DFT results

[GGA-PBEsol] α-cristobalite SiO2(101) with 4.9 single silanols per nm², band of the symmetric C-H stretch of CH3 bonded to Si (3 modes per cell) at the reacting site after the step O-H* + SiMe3(NMe2) → O-SiMe3* + HNMe2, 1.6 nm² cell (remark: not checked against measurements; the product may have lower forms; rough, from few k-points): infrared intensity (per cell, summed over both in-plane directions) = 9.8 km/mol
[r2SCAN+rVV10] hydroxylated (-111) surface of monoclinic HfO2 with 2.3 terminal OH/nm² and 2.3 bridging OH/nm², band of the antisymmetric C-H stretch of CH3 bonded to Al (2 modes per cell) at the reacting site after the step O-H* + AlMe3 → O-AlMe2* + CH4, A_cell = 1.3 nm² (remark: not checked against measurements; the product may have lower forms): infrared intensity (per cell, field normal to the surface) = 9.7 km/mol
[rev-vdW-DF2] (0001)-oriented β-Si3N4 with 6.0 NH2 and 6.0 NH surface species per nm², band of the symmetric N-H stretch of NH2 bonded to Si (one mode per cell) at the reacting site after the step N-H* + HfBr4 → N-HfBr3* + HBr, A_cell = 1.5 nm² (remark: not checked against measurements; the product may have lower forms): infrared intensity (per cell, field normal to the surface) = 1.5 km/mol
[r2SCAN+rVV10] amorphous InGaZnO4 with 6.9 OH per nm², band of the C-C stretch of CH3 bonded to C (mixed with the rock of CH3 bonded to C; the higher in wavenumber of 2 such; one mode per cell) at the reacting site before the step O-AlMe(OiPr)* + H2O → O-Al(OH)(OiPr)* + CH4 (earlier: AlMe2(OiPr) monomer binds at O-H and loses Me as CH4), 1.2 nm² cell (remark: not checked against measurements; one small patch, and a learned potential made the glass): infrared intensity (per cell, field normal to the surface) = 1.4 km/mol
[rev-vdW-DF2] bare Ru(0001) surface, band of the torsion of CH3 bonded to three Ru (one mode per cell) at the reacting site after the step AlMe2(OiPr) → AlMe(OiPr)* + Me*, A_cell = 1.0 nm² (remark: not checked against measurements; the product may have lower forms): infrared intensity (per cell, field normal to the surface) = 0.0 km/mol
[rev-vdW-DF2] Si(110) slab with H atoms on the remaining surface sites, band of the antisymmetric deformation of GeH3 bonded to Ge (2 modes per cell) at the reacting site after the step Ge2H6(g) → Ge2H5* + H* (at two bonded surface atoms (bare Si and bare Si)), A_cell = 1.3 nm² (remark: not checked against measurements; the product may have lower forms): infrared intensity (per cell, field normal to the surface) = 22 km/mol
[rev-vdW-DF2] Ge(001)-(2×1) surface covered with adsorbed hydrogen, band of the symmetric Ge-H stretch of GeH2 bonded to two Ge (2 modes per cell) at the reacting site before the step H* + H* → H2(g) (with both atoms from the first of two neighbouring top atoms that aren't dimerised (GeH-H and GeH-H); each site atom also has an outer H), A_cell = 2.6 nm² (remark: not checked against measurements): infrared intensity (per cell, field normal to the surface) = 24 km/mol
[GGA-PBEsol] bare Mo(110) surface, band of the symmetric N-C stretch of CH3 bonded to N (one mode per cell) at the reacting site before the step NMe2* → NMe* + CH3* (earlier: NMe2 is adsorbed alone), A_cell = 1.1 nm² (remark: not checked against measurements): infrared intensity (per cell, field normal to the surface) = 6.5 km/mol
[r2SCAN+rVV10] bare Ir(111) surface, band of the Ir-H stretch of IrH bonded to 9 Ir (2 modes per cell) at the reacting site after the step H2 → H* + H* (H2 dissociates at a bond to H), A_cell = 1.0 nm² (remark: not checked against measurements; the product may have lower forms): infrared intensity (per cell, field normal to the surface) = 0.5 km/mol